Calculated properties

BaCaPtSi3 (Fmmm) by r2SCAN → lightness in the CIE L*a*b* color space 67, color coordinate a* 3, CIELAB yellow-blue coordinate b* 0.00, C* value in CIELAB color space 3